{"formula": "amorphous Hf27.2Y12.8O32.4N27.6", "xc": "r²SCAN+rVV10", "remark": "a learned potential made the glass", "mass density ρ_m [g/cm³]": 8.376, "tensile modulus [GPa]": 141, "mean cation coordination number": 5.78, "mean bond distance [Å]": 2.196, "energy of formation [eV atom⁻¹]": -2.79}
{"formula": "amorphous Hf-Al-Zr-Lu-O (cation ratio Hf:Al:Zr:Lu = 38:29:25:8)", "xc": "r²SCAN with HSE06's shift", "remark": "a learned potential made the glass", "theoretical Tauc gap [eV]": 5.40, "n at 633 nm": 2.017}
{"formula": "amorphous Zr-Al-La-O (cation ratio Zr:Al:La = 86:8:6)", "xc": "r²SCAN+rVV10", "remark": "a learned potential made the glass", "mass density ρ_m [g/cm³]": 5.505, "tensile modulus [GPa]": 139, "mean cation coordination number": 6.54, "mean bond distance [Å]": 2.145, "energy of formation [eV atom⁻¹]": -3.65}
{"formula": "amorphous Fe-B-Co (14 at.% B and 11 at.% Co, balance Fe)", "xc": "r2SCAN", "remark": "a learned potential made the glass", "mass density ρ_m [g/cm³]": 7.564, "⟨CN⟩": 12.4, "mean bond distance [Å]": 2.505, "energy of formation [eV atom⁻¹]": 0.0481}
{"formula": "amorphous Se-Si (18 at.% Si, balance Se)", "xc": "r²SCAN+rVV10", "remark": "a learned potential made the glass", "mass density ρ_m [g/cm³]": 3.733, "tensile modulus [GPa]": 11.0, "⟨CN⟩": 2.36, "mean bond distance [Å]": 2.318, "energy of formation [eV atom⁻¹]": -0.180}
{"formula": "amorphous S-Te-As (43 at.% Te and 5 at.% As, balance S)", "xc": "r²SCAN+rVV10", "remark": "a learned potential made the glass", "mass density ρ_m [g/cm³]": 4.143, "tensile modulus [GPa]": 16.8, "⟨CN⟩": 2.16, "mean bond distance [Å]": 2.452, "energy of formation [eV atom⁻¹]": 0.117}
{"formula": "amorphous La27.4Zr12.9O45.4N14.3", "xc": "r²SCAN with HSE06's shift", "remark": "a learned potential made the glass", "theoretical Tauc gap [eV]": 3.35, "n at 633 nm": 2.293}
{"formula": "amorphous Te-As-Se-Si (27 at.% As, 22.9 at.% Se and 11 at.% Si, balance Te)", "xc": "r²SCAN+D3", "remark": "a learned potential made the glass", "ΔE_f [eV atom⁻¹]": -0.0196}
{"formula": "amorphous C29H28Si27N16 at 2.484 g/cm³", "xc": "r2SCAN", "remark": "a learned potential made the glass", "DC dielectric constant": 8.49}
{"formula": "amorphous Si-P-Ti-O (cation ratio Si:P:Ti = 54:27:19)", "xc": "r2SCAN", "remark": "a learned potential made the glass", "DC dielectric constant": 5.90}
{"formula": "non-crystalline Al0.77Hf0.23OxNy (N/(N+O) = 0.05)", "xc": "r²SCAN with HSE06's shift", "remark": "a learned potential made the glass", "theoretical Tauc gap [eV]": 5.39, "n at 633 nm": 1.836}
{"formula": "amorphous Ge17S83", "xc": "r2SCAN", "remark": "a learned potential made the glass", "DC dielectric constant": 5.22}
{"formula": "amorphous IGZO (Ga:Zn:In = 37:33:30)", "xc": "r²SCAN+rVV10", "remark": "a learned potential made the glass", "mass density ρ_m [g/cm³]": 5.840, "tensile modulus [GPa]": 105, "mean cation coordination number": 4.73, "mean bond distance [Å]": 2.008, "energy of formation [eV atom⁻¹]": -1.80}
{"formula": "amorphous Al-Zr-Hf-Y-O (cation ratio Al:Zr:Hf:Y = 59:26:10:5)", "xc": "r²SCAN with HSE06's shift", "remark": "a learned potential made the glass", "theoretical Tauc gap [eV]": 5.47, "n at 633 nm": 1.884}
{"formula": "amorphous Hf-W-O (cation ratio Hf:W = 60:40)", "xc": "r²SCAN with HSE06's shift", "remark": "a learned potential made the glass", "theoretical Tauc gap [eV]": 4.12, "n at 633 nm": 2.003}
{"formula": "amorphous Te-Se-As-Si (40 at.% Se, 10 at.% As and 5 at.% Si, balance Te)", "xc": "r²SCAN+D3", "remark": "a learned potential made the glass", "ΔE_f [eV atom⁻¹]": 0.000699}
{"formula": "amorphous Ge-Te-Sb-Se (28 at.% Te, 23 at.% Sb and 7 at.% Se, balance Ge)", "xc": "r²SCAN+rVV10", "remark": "a learned potential made the glass", "mass density ρ_m [g/cm³]": 5.549, "tensile modulus [GPa]": 34.2, "⟨CN⟩": 3.13, "mean bond distance [Å]": 2.666, "energy of formation [eV atom⁻¹]": 0.0653}
{"formula": "glassy GeO2-doped HfO2 (8 mol% GeO2)", "xc": "r²SCAN with HSE06's shift", "remark": "a learned potential made the glass", "theoretical Tauc gap [eV]": 5.42, "n at 633 nm": 2.079}
{"formula": "amorphous Ti-Nb-Ta-O (cation ratio Ti:Nb:Ta = 50:33:17)", "xc": "r²SCAN+rVV10", "remark": "a learned potential made the glass", "mass density ρ_m [g/cm³]": 4.937, "tensile modulus [GPa]": 106, "mean cation coordination number": 5.71, "mean bond distance [Å]": 1.960, "energy of formation [eV atom⁻¹]": -3.08}
{"formula": "amorphous Al-Ta-O (cation ratio Al:Ta = 67:33)", "xc": "r²SCAN+rVV10", "remark": "a learned potential made the glass", "mass density ρ_m [g/cm³]": 5.274, "tensile modulus [GPa]": 138, "mean cation coordination number": 5.00, "mean bond distance [Å]": 1.882, "energy of formation [eV atom⁻¹]": -3.14}
{"formula": "amorphous Al25Si9.3Zr8O28.8N28.8", "xc": "r2SCAN", "remark": "a learned potential made the glass", "DC dielectric constant": 13.0}
{"formula": "amorphous Ta73Al21W6 oxide", "xc": "r²SCAN+rVV10", "remark": "a learned potential made the glass", "mass density ρ_m [g/cm³]": 6.716, "tensile modulus [GPa]": 90.4, "mean cation coordination number": 5.36, "mean bond distance [Å]": 1.926, "energy of formation [eV atom⁻¹]": -2.99}
{"formula": "amorphous Si26B11.2O50.9N11.9", "xc": "r2SCAN", "remark": "a learned potential made the glass", "DC dielectric constant": 4.01}
{"formula": "amorphous Hf-La-Y-O (cation ratio Hf:La:Y = 58:33:9)", "xc": "r²SCAN with HSE06's shift", "remark": "a learned potential made the glass", "theoretical Tauc gap [eV]": 5.44, "n at 633 nm": 2.066}
{"formula": "amorphous Al-Zr-Ta-O (cation ratio Al:Zr:Ta = 56:39:5)", "xc": "r²SCAN with HSE06's shift", "remark": "a learned potential made the glass", "theoretical Tauc gap [eV]": 5.20, "n at 633 nm": 1.949}
{"formula": "amorphous Ge29Te71", "xc": "r²SCAN with HSE06's shift", "remark": "a learned potential made the glass; this method failed a lab check: Tauc gap, between like materials", "theoretical Tauc gap [eV]": 0.508}
{"formula": "amorphous Ta-Hf-O (cation ratio Ta:Hf = 56:44)", "xc": "r²SCAN with HSE06's shift", "remark": "a learned potential made the glass", "theoretical Tauc gap [eV]": 4.75, "n at 633 nm": 2.100}
{"formula": "amorphous (Al0.65Bi0.35)2O3", "xc": "r²SCAN+rVV10", "remark": "a learned potential made the glass", "mass density ρ_m [g/cm³]": 5.730, "tensile modulus [GPa]": 95.8, "mean cation coordination number": 4.82, "mean bond distance [Å]": 2.009, "energy of formation [eV atom⁻¹]": -2.55}
{"formula": "amorphous IGZO (Zn:In:Ga = 56:39:5)", "xc": "r2SCAN", "remark": "a learned potential made the glass", "DC dielectric constant": 15.1}
{"formula": "amorphous Zr-Sc-O (cation ratio Zr:Sc = 65:35)", "xc": "r²SCAN+rVV10", "remark": "a learned potential made the glass", "mass density ρ_m [g/cm³]": 5.012, "tensile modulus [GPa]": 142, "mean cation coordination number": 6.35, "mean bond distance [Å]": 2.126, "energy of formation [eV atom⁻¹]": -3.71}
{"formula": "amorphous Si84B10Ba6 oxynitride with 68% N", "xc": "r2SCAN", "remark": "a learned potential made the glass", "DC dielectric constant": 7.40}
{"formula": "amorphous Hf-Ta-O (cation ratio Hf:Ta = 55:45)", "xc": "r2SCAN", "remark": "a learned potential made the glass", "DC dielectric constant": 18.6}